Simulation summary

RPBE//r2SCAN+rVV10 gives the reaction PH2C(CH3)3(g) → PHC(CH3)3* + H* (dissociative adsorption) at the two atoms of one dimer (bare As and bare As) on clean AlAs(001) c(4×4)β (block-centre dimer, cell 1.28 nm²) (remark: not checked against measurements) an adsorption energy prior to reaction (negative values indicate binding) of 0.17 eV and a ΔE from the isolated reactants to the product at the lowest-energy site found of 0.47 eV.
HSE06-D3(BJ)//r2SCAN+rVV10 with a ωB97M-V cluster correction gives the etch step (*Ge)SiHCl2 + H2O(g) → *GeH + SiHCl2(OH)(g) (H2O breaking the last Si-Ge back bond) on Ge(111), with one H on each top Ge atom (1.25 nm² cell) (remark: not checked against measurements) a pre-reaction adsorption energy (negative = favorable) of -0.17 eV, an E_rxn (non-interacting products minus non-interacting reactants) of -0.51 eV, a ΔE (separated reactants → adsorbed products) of -0.81 eV and a desorption energy of the gas-phase product of 0.30 eV.
HSE06-D3(BJ)//r2SCAN+rVV10 with a ωB97M-V cluster correction predicts that the etch step (*Si)3Si(OH) + HCl(g) → (*Si)3SiCl + H2O(g) (HCl replacing OH) on OH-functionalized silicon (111) with a single Si-OH bond at each outermost atom (computational cell spanning 1.15 nm² in the surface plane) (remark: not checked against measurements; a proton is already shared or passed in the adsorbed state) has a pre-reaction adsorption energy (negative = favorable) of -0.43 eV.
RPBE//r2SCAN+rVV10 gives the ligand transfer Cl* + Hhfac → hfac* + HCl, which hands hfac to a top Ga atom (originally bonded to 3 N and 2 Cl) on GaN(0001), with three Cl for every four top Ga atoms (1.05 nm² cell) (remark: not checked against measurements; the polar slab has an unscreened field) a pre-reaction adsorption energy, negative for a bound state of 0.28 eV and an energy of the separated products relative to the separated reactants, in the most stable surface configuration found of 1.93 eV.
HSE06-D3(BJ)//r2SCAN+rVV10 predicts that the ligand transfer F* + Hhfac → hfac* + HF, which hands hfac to a top Al atom (originally bonded to 4 F and 2 O) on amorphous AlOF (1.39 nm² cell) (remark: not checked against measurements; one site of one small amorphous model; the starting site has a lower form) has a pre-reaction adsorption energy, negative for a bound state of -1.31 eV and an energy of the separated products relative to the separated reactants of -0.02 eV.
rev-vdW-DF2//r2SCAN+rVV10 predicts that the reaction O-Ta(OEt)4* + H2O → O-Ta(OH)(OEt)3* + EtOH (co-reactant's ligand exchange; following O-H* + Ta(OEt)5 → O-Ta(OEt)4* + EtOH; the grafted Ta is bonded to one O and one OH of the surface) on α-cristobalite SiO2(101) with a single-silanol surface concentration of 4.9 × 10¹⁴ cm⁻² (calculated in a cell of 1.63 square nanometers) (remark: not checked against measurements) has an adsorption energy prior to reaction (negative values indicate binding) of -0.82 eV, an E_rxn (non-interacting reactants to non-interacting products) of 0.62 eV, an E_rxn at the preferred site among those considered (non-interacting reactants to non-interacting products) of 0.11 eV, an energy of the adsorbed products relative to the separated reactants, prior to desorption of -0.54 eV and a desorption energy E_des of the gaseous product of 1.16 eV.
HSE06-D3(BJ)//r2SCAN+rVV10 with a ωB97M-V cluster correction gives the reaction N-H* + B(OEt)3 → N-B(OEt)2* + EtOH (first ligand exchange) on β-Si3N4(0001) with 6.0 NH2 and 6.0 NH per nm² (1.50 nm² cell) (remark: not checked against measurements) an adsorption energy prior to reaction (negative values indicate binding) of -0.77 eV, an E_rxn (non-interacting reactants to non-interacting products) of 0.04 eV, an energy of the adsorbed products relative to the separated reactants, prior to desorption of -0.40 eV and a desorption energy E_des of the gaseous product of 0.44 eV.
RPBE//r2SCAN+rVV10 gives the ligand transfer F* + CH3COOH → CH3COO* + HF, which hands CH3COO to a top Zn atom (originally bonded to 4 F and 1 O) on fluorinated wurtzite ZnO(10-10), with 11.9 F per nm² (1.34 nm² cell) (remark: not checked against measurements; the surface is metastable, as it has a lower form) a pre-reaction adsorption energy, negative for a bound state of 0.04 eV, an energy of the separated products relative to the separated reactants of 0.43 eV, a ΔE_rxn (separated reactants → adsorbed products, before desorption) of 0.40 eV, a desorption energy (E_des) of the gas-phase product of 0.03 eV and an energy of the separated products relative to the separated reactants, in the most stable surface configuration found of 0.42 eV.
HSE06-D3(BJ)//r2SCAN+rVV10 predicts that the reaction B(C2H5)3(g) + H* → B(C2H5)2* + C2H6(g) (exchange with a surface group; the molecule's C atom bonds to the surface group's H atom, and the rest of the molecule stays on the surface) at a surface In atom on H/InN(0001) (3/4 ML H, 1.30 nm² supercell) (remark: not checked against measurements) has an adsorption energy prior to reaction, negative for binding of -0.88 eV, a reaction energy with both reactants and products at infinite separation of -0.38 eV, a ΔE_rxn from the separated reactants to the adsorbed products, prior to desorption of -0.60 eV and an E_des of the gaseous product of 0.22 eV.
rev-vdW-DF2//r2SCAN+rVV10 predicts that the etch step (*C)3CH + CF3(g) → (*C)3C• + CHF3(g) (CF3• taking H) on diamond(111) fully capped with H (one H per top C, 1.0 ML) (computational cell spanning 0.88 nm² in the surface plane) (remark: not checked against measurements) has a pre-reaction adsorption energy (negative = favorable) of -0.18 eV, an E_rxn (non-interacting products minus non-interacting reactants) of -0.23 eV, a ΔE (separated reactants → adsorbed products) of -0.51 eV and a desorption energy of the gas-phase product of 0.28 eV.
ωB97M-V//r2SCAN+rVV10 predicts that the ligand transfer F* + Zn(CH3)2 → CH3* + ZnF(CH3), which hands CH3 to a top Zn atom (originally bonded to 5 F) on (110) ZnF2 (simulation cell with a 1.65 nm² cross-section parallel to the surface) (remark: not checked against measurements) has a pre-reaction adsorption energy, negative for a bound state of -0.75 eV, an energy of the separated products relative to the separated reactants of 1.21 eV, a ΔE_rxn (separated reactants → adsorbed products, before desorption) of -0.69 eV, a desorption energy (E_des) of the gas-phase product of 1.90 eV and an energy of the separated products relative to the separated reactants, in the most stable surface configuration found of 1.00 eV.
ωB97M-V//r2SCAN+rVV10 gives the ligand transfer O* + SiF4 → O-SiF3* + F*, which hands F to a top Mg atom (originally bonded to 5 O) on bare MgO(100) (1.41 nm² cell) (remark: not checked against measurements) a pre-reaction adsorption energy, negative for a bound state of -1.88 eV.
r2SCAN+rVV10 predicts that the reaction O2 → O* + O* (dissociative adsorption) on bare Cu(111) (0.88 nm² cell) (remark: not checked against measurements) has an adsorption energy prior to reaction, negative for binding of -1.08 eV, a reaction energy with the separated reactants as the zero of energy, to the product of -3.41 eV and a reaction energy relative to the separated reactants, product at the best site found of -3.61 eV.
HSE06-D3(BJ)//r2SCAN+rVV10 predicts that the reaction CH3(g) + H* → CH4(g) (abstraction by a radical) at a surface Ge atom next to Ge on H-terminated Si(001)-(2×1) (calculated in a cell of 2.36 square nanometers) (remark: not checked against measurements) has an adsorption energy prior to reaction (negative values indicate binding) of -0.16 eV, an E_rxn (non-interacting reactants to non-interacting products) of -1.56 eV, an energy of the adsorbed products relative to the separated reactants, prior to desorption of -1.72 eV and a desorption energy E_des of the gaseous product of 0.16 eV.
rev-vdW-DF2//r2SCAN+rVV10 gives the reaction AsH2C(CH3)3(g) + CH3* → AsHC(CH3)3* + CH4(g) (exchange with a surface group; the molecule's H atom bonds to the surface group's C atom, and the rest of the molecule stays on the surface) at a surface In atom at the trench's edge on otherwise clean InAs(001) with the β2(2×4) reconstruction (H* on an As next to the site, 2.96 nm² cell) (remark: not checked against measurements) an adsorption energy prior to reaction, negative for binding of -0.77 eV, a reaction energy with both reactants and products at infinite separation of -0.76 eV, a ΔE_rxn from the separated reactants to the adsorbed products, prior to desorption of -0.96 eV and an E_des of the gaseous product of 0.19 eV.
RPBE//r2SCAN+rVV10 gives the reaction O-H* + Ti(OiPr)4 → O-Ti(OiPr)3* + iPrOH (first ligand exchange) on hydroxylated β-Ga2O3(010), with 5.8 terminal OH and 5.8 bridging OH per nm² (1.37 nm² cell) (remark: not checked against measurements) an adsorption energy prior to reaction, negative for binding of 1.43 eV, a reaction energy with both reactants and products at infinite separation of 0.92 eV, an energy change from the separated reactants to the separated products, at the energetically preferred site found of 0.60 eV, a ΔE_rxn from the separated reactants to the adsorbed products, prior to desorption of 1.18 eV and an E_des of the gaseous product of -0.26 eV.